Simulation summary

- V6GeSi in Pm-3: r2SCAN meta-GGA (remark: the magnetic order is undecided) net spin moment 0.2 μB per atom
- Pd2GaSb in P21/c: r2SCAN meta-GGA formation enthalpy -0.5 eV atom⁻¹